- LaZrPd₂Sb₂, slab model of the (11-20) surface, roughly 9 angstroms thick, using the ordered phase's crystallographic axes: DFT-r2SCAN work function 3.67 eV
- HfWTi2O8, (100) film, about 10 Å thick ({100} on the underlying tetragonal axes): DFT-HSE06 (remark: doubtful) ionization potential 5.32 eV
- Bi2Te3-type In₂Te₃: r²SCAN+SOC density of states within about 0.4 eV of the Fermi level 0.285 states/eV per atom
- Fe₃CoPtNi₃ (space group Fmmm), neutral Fe vacancy (next to 2 Co, 2 Fe, 6 Ni and 2 Pt), supercell of 32 atoms: BEEF-vdW density of states within about 0.4 eV of the Fermi level 0.902 states/eV per atom, spin polarisation near the Fermi level -51.53 %, net spin moment of the cell 45.13 μB, largest spin moment on one atom 2.781 μB
- CuAg₄Al₄ (space group I4/mmm): DFT-PBEsol density of states within about 0.4 eV of the Fermi level 0.296 states/eV per atom, energy of mixing from Cu5Al4 and Ag5Al4 in the I4/mmm structure 29.42 meV/atom
- Co4Ni5 (space group I4/mmm): SOGGA density of states within about 0.2 eV of the Fermi level 1.039 states/eV per atom, spin polarisation near the Fermi level -69.55 %, largest spin moment on one atom 1.665 μB
- Ga₅P₃As₂(100) surface (space group Imm2), 7.8-Å-thick slab: TASK ionization potential 5.47 eV
- TiRu2Ge (space group Fm-3m), (110) surface, 4.3 Å film: DFT-PBEsol surface energy 2.37 J/m²
- Hf₆PdGa₂(10-10) surface (space group P-62m), 13.5-Å-thick slab: DFT-PBEsol surface energy 2.12 J/m²
- In₄Ga₃PAs₆ (space group P1), neutral In antisite on the Ga site (site 1 of 3), supercell of 28 atoms: DFT-r2SCAN mean outward shift of the defect site's first shell of neighbours 0.135 Å, largest shift of a host atom 0.142 Å
- La₃Fe₂B₂N₃ (space group I4/mmm): DFT (LDA) net magnetic moment 0.30 μB per atom
- K₂NH₅ (space group Cm): DFT-PBEsol volume 15.2 Å³ per atom